Calculated properties

Q: What does hybrid DFT (HSE06) give for a vacancy of Si next to interstitial H in 4H-SiC (P63mc) (on the hexagonal site of Si, net spin 1 μB at charge 0 and 2 μB at charge -1) (remark: may be a broken-symmetry spin state; the spin is unsure)?
A: The mass-weighted atomic displacement between the relaxed 0 and -1 charge states is 0.72 amu^½ Å and the peak atomic displacement for the 0/-1 charge-state pair is 0.07 angstrom.

Q: What does HSE06 on r2SCAN geometries give for an H atom (neighbours Ga at 1.71 Å (which has 4 O), In at 2.04 Å (5 O), In at 2.34 Å (5 O); nearest O at 2.40 and 2.41 Å) at an O vacancy holding one H (charge +1; as H on metal; the missing O was bonded to 3 In and 1 Ga; nearest metals Ga at 1.9 Å, In at 2.1 Å, In at 2.3 Å, In at 2.7 Å and In at 3.6 Å) in a-In-Ga-O (cation ratio In:Ga = 1:2) (remark: such values missed their lab check, which had only other elements; a learned potential made the glass)?
A: The ²H quadrupole coupling constant C_Q is 0.045 MHz and the η (EFG) is 0.67.

Q: What does rev-vdW-DF2 give for Ir/β-Mo2N(001) (single adatom, clean surface) (remark: the same calculation in r2SCAN+rVV10 missed its lab check on barriers; the adatom is metastable, as it's lower once it enters or rearranges the surface)?
A: The minimum activation energy for surface diffusion by hopping is 1.415 eV and the second-lowest directional hopping barrier for surface diffusion is 1.436 eV.

Task: estimate the RPBE result for Mo on Ru(0001)-supported pseudomorphic bilayer W (one adatom) (remark: not checked against measurements; probably depends on the cell's size; the added element's arrangement is assumed).
Answer: minimum activation energy for surface diffusion by hopping 0.187 eV and second-lowest directional hopping barrier for surface diffusion 0.203 eV

Task: estimate the r2SCAN+rVV10 result for the band of the O-H stretch of weakly hydrogen-bonded OH bonded to two Zr (one mode per cell) at the reacting site after the step O-H* + MoO2Cl2 → O-MoO2Cl* + HCl on hydroxylated m-ZrO2(001) (7.5 μ-OH per nm²) (1.1 nm² cell) (remark: such values missed their lab check in r2SCAN+rVV10; the product may have lower forms).
Answer: harmonic vibrational frequency 3709 cm^-1 and ω_harm (D in place of H) 2700 cm^-1

Task: estimate the hybrid DFT (HSE06) result for interstitial carbon near the 4H-SiC(1-100)/SiO2 interface (1.0 Å into the amorphous SiO2 from interface 2, bonded to 1 C + 1 O at charge +2, bonded to 1 C + 1 O + 1 Si at charge -2) (remark: one site in one model; one charge is only metastable; not converged with the cell's size; this method missed its lab check).
Answer: vertical transition level for charge -2 to -1 above the VBM of 4H-SiC 3.46 eV, lattice relaxation energy following the vertical -2 → -1 transition 0.60 eV and ΔQ between the relaxed geometries of charge states -1 and -2 1.7 amu^½ Å

Task: estimate the ωB97X-D3(BJ) result for gaseous TeMe(NEt2) (name: (diethylamido)(methyl)tellurium).
Answer: charge on the Te atom from Hirshfeld population analysis (HPA) 0.17 e, charge on the methyl ligand from Hirshfeld population analysis -0.04 e and total Hirshfeld charge of the N(C2H5)2 fragment -0.13 e

Q: What does HSE06 ΔSCF on r2SCAN+rVV10 geometries give for an N atom (in C8H19MoN2S; bonded to C and Mo; one of 2 alike) of the adsorbed product of the step O-Mo(NtBu)2(NMe2)* + H2S → O-Mo(NtBu)2(SH)* + HNMe2 (earlier: Mo(NtBu)2(NMe2)2 binds at O-H and loses NMe2 as HNMe2) on α-cristobalite SiO2(101) with 4.9 Q³ silanols/nm² (coverage 0.61 per nm²) (remark: not checked against measurements; the product may have lower forms)?
A: The core-level N 1s binding-energy shift (relative to N bonded to C and Mo in gaseous Mo(NtBu)2(NMe2)2) is 0.92 eV.

Q: What does DFT (r2SCAN) give for S migration by the interstitial mechanism in rutile GeO2 (P42/mnm) (path: the lowest for long-range travel along one line, charge +2) (remark: a rival form or path lies close; not checked against measurements)?
A: The migration volume (positive if pressure raises the barrier) is 1.4 Å^3, the biaxial strain sensitivity of the activation energy for migration, (001) plane, tension positive is -217 meV/%, the min. dE_m/dε over orientations (uniaxial stress ∥ [100], tensile ε > 0) is -77 meV/% and the maximum strain derivative of the migration barrier over orientations, uniaxial stress along [100] (tensile strain positive) is -37 meV/%.

Q: What does DFT (r2SCAN) give for an O atom (bonded to 4 Zn; 2.90 Å from the defect) at an O vacancy (charge +2; the missing O was bonded to 1 In, 1 Ga and 1 Zn; nearest metals Zn at 1.9 Å, In at 2.2 Å, Zn at 2.5 Å, Ga at 3.1 Å and Zn at 3.4 Å) in a-InGaZnO4 (cooling rate 270 K/ps) (remark: not checked against measurements; a learned potential made the glass; includes a lasting rearrangement of the glass; without the cell's charged background, about 0.2 eV higher per unit of positive charge; with the core hole its sign may differ)?
A: The O 1s BE shift (initial state only) vs. mean O BE of the defect-free film is -0.10 eV and the change in the atom's initial-state O 1s binding energy on introducing the defect is 0.18 eV.

Q: What does r2SCAN on HSE06 geometries give for the F_O–Sc_Hf complex in ferroelectric orthorhombic HfO2 (charge -1, spin 1/2, on the O site with 3 Hf at a mean 2.10 Å, about C1 symmetry, nucleus: F with 1 Sc at 2.14 Å and 2 Hf at 2.18 to 2.32 Å, part of the defect, 2.32 Å from the atom with the most spin) (remark: this charge is never the stable one; the electron may be partly the host's own)?
A: The integrated spin magnetization in the atom's Voronoi volume is 0.072 electrons.

Task: estimate the HSE06 on r2SCAN geometries result for an O atom (bonded to 1 In and 3 Zn at 1.96 to 2.16 Å) in a-In-Zn-O (cation ratio In:Zn = 1:3) (defect-free, quenched sample 6) (remark: such values missed their lab check; a learned potential made the glass).
Answer: nuclear quadrupole coupling constant C_Q of ¹⁷O 2.99 MHz

Task: estimate the DFT (r2SCAN) result for an extra H atom in amorphous Ta50Si20N30 (in one cell, at the most stable site, with nearby atoms Ta 1.91, Ta 1.97, Ta 2.00, Ta 2.05 Å away, without zero-point energy) (remark: not checked against measurements; a learned potential made the glass).
Answer: energy of solution per solute atom at the most favorable site with respect to gas-phase H2 -0.10 eV

Task: estimate the DFT (r2SCAN) result for W substituting for Ga near the a-Al2O3/a-InGaZnO4 interface (0.6 Å into the amorphous InGaZnO4 from interface 2, at a site bonded to 5 O) (remark: one site in one model; one charge is only metastable; the glass itself may hold the carrier; not converged with the cell's size; an unsure charge correction).
Answer: E_t − E_v (+3/+2), a-InGaZnO4 2.20 eV

Q: What does r2SCAN+rVV10 + harmonic transition-state theory on rescaled rev-vdW-DF2 geometries and vibrations give for outward diffusive transport of nitrogen at the aluminum termination of θ-CuAl2(001) (the most weakly bound atom of an adsorbed layer of 9.6 N atoms/nm² (7 per cell), with the others left on the surface, from its most stable site 2.15 to 5 Å deep to that up to 2.15 Å deep) (remark: not checked against measurements; the layer reconstructs the surface, and other reconstructions may be lower; a whole plane shifted sideways, so it may depend on the slab's size; metastable, as a structure with another adatom moved lies lower; a lower minimum on the inner side makes the barrier from there higher; the saddle leads to a state with another adatom moved)?
A: The decadic logarithm of the 200 °C rate coefficient in s⁻¹ is 0.1, the decadic logarithm of the 300 °C rate coefficient in s⁻¹ is 2.4 and the decadic logarithm of the 400 °C rate coefficient in s⁻¹ is 4.0.

Q: What does hybrid DFT (HSE06) give for O_i near the a-HfO2/a-In2O3 interface (3.1 Å into the amorphous HfO2 from interface 1, bonded to 3 Hf at charge 0, bonded to 3 Hf at charge -2, Fermi level at the VBM of amorphous In2O3, against O2 molecules) (remark: one site in one model; includes a wider rearrangement of the stack; the defect moves or rebonds away from this site; not converged with the cell's size; not checked against measurements)?
A: The defect formation energy E_f for q = 0 is -0.24 eV.

Q: What does PBEsol ΔSCF on r2SCAN+rVV10 geometries give for an O atom (in Cl2OW; bonded to W, and to Si and Co of the surface) of reacted WOCl4 (split into Cl2OW (on Co and Si), Cl (on Si) and Cl (on Co and Si)) on pristine CoSi2(111) terminated by a complete Si–Co–Si triple layer (coverage 0.91 per nm²) (remark: not checked against measurements; other products may be lower)?
A: The BE(O 1s) + Φ(adsorbate-free surface) − BE(O 1s, O bonded to W in WOCl4 gas) is -2.66 eV.

Task: estimate the RPBE//rev-vdW-DF2 result for Ru(C2H5)Cl(CO)3(ads) → Ru(C2H4)Cl(CO)3(ads) + H(ads) on RuAl(110) with mixed Al/Ru termination (remark: this method puts whole depositions too far uphill; a ligand is bound by another atom than usual).
Answer: reaction energy E_rxn, non-interacting separate adsorbates -0.20 eV

Task: estimate the PBEsol on r2SCAN geometries result for an extra Ti atom in amorphous Al3O3N (charge +4, Fermi level at mid-gap, mean over cells' lowest sites) (remark: not checked against measurements; a learned potential made the glass).
Answer: heat of solution relative to bulk Ti -0.23 eV and solution energy relative to a free Ti atom -6.06 eV

Q: What does LAK ΔSCF on r2SCAN geometries give for an O atom (neighbours Ga at 1.87 Å (which has 5 O), In at 2.11 Å (6 O), In at 2.12 Å (6 O)) in amorphous In-Ga-Zn oxide (In:Ga:Zn = 3:2:1) (defect-free, quenched sample 7) (remark: not checked against measurements; a learned potential made the glass)?
A: The O 1s binding energy relative to the average for oxygen in the defect-free film is -0.27 eV.

Q: What does ωB97M-V/SMD//B3LYP-D4 with no outer waters give for [Ge(C6H4NO2)(OH)4]- in aqueous media (octahedral, singlet, ligand bound by 1 carboxyl O and 1 ring N; ligand, in any protonation state: picolinate)?
A: The highest occupied molecular orbital (HOMO) energy is -10.054 eV, the LUMO level (possibly a diffuse orbital) is 0.188 eV, the gas-to-solution transfer energy (continuum solvent model) is -311.4 kJ/mol and the dipole moment μ about the centre of mass is 13.83 D.

Q: What does HSE06 ΔSCF give for an N atom (bonded to 2 Al at 1.76 to 1.83 Å and 1 Ga at 1.89 Å; 2.8 Å from the defect's centre; 1.2 Å into the Al0.25Ga0.75N from the interface at the N face (000-1) of Al0.25Ga0.75N) at an N vacancy (charge +3; 3.3 Å into the Al0.25Ga0.75N from the interface at the N face (000-1) of Al0.25Ga0.75N) in a stack of Si3N4/Al0.25Ga0.75N stack with interfaces on the polar Al0.25Ga0.75N faces (remark: atoms' shifts narrowly missed their lab check; one small model of the interface; not converged with the cell's size)?
A: The N 1s binding energy shift with respect to the same atom without the defect is -0.64 eV.

Task: estimate the RPBE ΔSCF on r2SCAN+rVV10 geometries result for a surface W atom (bonded to H and 10 W, and to I of the adsorbate; 0.1 Å above the adsorbate-free surface's top heavy atom) beside reacted HI (split into I (on W) and H (on W)) on bare W(110) (coverage 0.88 per nm²) (remark: its lab check passed, but had no case like this; other products may be lower).
Answer: W 4f7/2 binding energy (referenced to the Fermi level, calibrated to one measured line) 31.35 eV and W 4f7/2 chemical shift referenced to the substrate's own W 4f7/2 line -0.04 eV

Task: estimate the r2SCAN+rVV10 result for a slab model of the monoclinic Hf0.5Zr0.5O2 (-111) surface (P21/c, free-standing, 6 cation layers) (Hf and Zr in alternate planes, with 2 H2O taken up on each face, doped with 1 Ti for Hf per 44 Å² cell, dopants in the middle layers) (remark: not checked against measurements).
Answer: ECN_av(Ti) 5.5, ⟨d_bond⟩ of Ti 1.999 angstrom, avg. Ti partial charge (Bader) 2.33 e and mean bond-vector change far from the dopant atoms 0.01 angstrom

Task: estimate the r2SCAN ΔSCF on r2SCAN+rVV10 geometries result for a C atom (bonded to 3 H and Pt; C-Pt 2.12 Å) of intact adsorbed Pt(MeCp)Me3 on structurally distorted (100)-oriented cubic TaN with a bare surface (coverage 0.65 per nm²) (remark: its lab check passed, but had no case like this; the thin slab distorts; the surface is metastable, as it has a lower form; partly dissociated, with a bond stretched by over 18%; the slab is probably too thin, so it may be 0.4 eV off).
Answer: C 1s binding energy (referenced to the Fermi level, calibrated to one measured line) 283.89 eV

Task: estimate the HSE06 ΔSCF on r2SCAN+rVV10 geometries result for an O atom (in CH3O; bonded to C, and to In of the surface) of the adsorbed product of the step MeOH → OMe* + H* (MeOH dissociates at a bond to H) on bare InAs(110) (coverage 0.64 per nm²) (remark: its lab check passed, but had no case like this; the product may have lower forms).
Answer: O 1s binding energy (referenced to the vacuum level of the adsorbate-free surface, calibrated to one measured line) 534.35 eV

Task: estimate the optB88-vdW//rev-vdW-DF2 result for the bond-breaking step MoOCl3* → MoOCl2* + Cl* on silicon-precovered molybdenum (110), 10.7 Si nm⁻² (1.12 nm² cell) (remark: the same calculation in rev-vdW-DF2 missed its lab check on clean surfaces' barriers).
Answer: transition-state level on the energy profile, with the gas-phase reactant as zero -2.13 eV and change in apparent activation energy relative to the clean surface, both measured from the gas phase 2.97 eV

Q: What does r2SCAN+rVV10 give for c-CeO2(100) (fluorite, Fm-3m, free-standing slab, 6 cation layers) (at +2% biaxial strain, bare) (remark: not checked against measurements)?
A: The surface energy (mean of both faces, relative to the equally strained crystal) is 1.88 J m-2, the energy relative to the bulk cubic (fluorite, Fm-3m) phase without strain is 640.1 meV per cation, the energy of the equally strained crystal that it was cut from relative to the bulk cubic (fluorite, Fm-3m) phase without strain is 39.7 meV per cation and the absolute vacuum-level difference between the two surfaces is 0.00 eV.

Task: estimate the optB86b-vdW on r2SCAN geometries result for gold diffusion via vacancies in Mo3Si (Pm-3n) (on Mo's site, paired with a vacancy of Mo, rich limits set by the pure elements or spontaneous vacancies, ignoring other compounds) (remark: the same calculation in r2SCAN missed its lab check; an upper bound; diffusion in real samples may be far faster).
Answer: activation energy of diffusion with equilibrium vacancies, Mo-rich 3.62 eV and activation energy of diffusion with equilibrium vacancies, Si-rich 3.21 eV

Task: estimate the DFT-PBEsol result for perovskite SrTiO3 with 6 Pb for Sr in 8 formula units (one quasi-random cell, stress-free, space group P4mm, pseudocubic axes a ≤ b ≤ c) (remark: not checked against measurements; the cell is polar, so this may be a frozen ferroelectric's response; omits the quantum motion that keeps real SrTiO3 non-polar; includes local shifts around the defects).
Answer: ionic contribution to the polarization based on formal charges 48.8 μC cm⁻²

Task: estimate the DFT-PBEsol result for sulfur impurity diffusion along the Σ7 [-111](321) STGB of FCC rhodium (remark: the same calculation in r2SCAN missed its lab check).
Answer: sum of migration energy along [-111] and any defect formation energy 1.63 eV, sum of migration energy along [1-45] and any defect formation energy 2.13 eV, minimum activation energy over directions, referenced to bulk diffusion -0.88 eV and activation energy in the easiest direction minus the bulk value, plus the segregation energy -2.54 eV

Q: What does hybrid DFT (HSE06) give for C_O with added H near the a-HfO2/a-In3GaZn2O8 interface (0.5 Å into the amorphous In3GaZn2O8 from interface 1) (remark: one site in one model; this method missed its lab check)?
A: The isotropic C-13 hyperfine coupling of the atom with the largest spin density, charge state 0 is 62.7 MHz.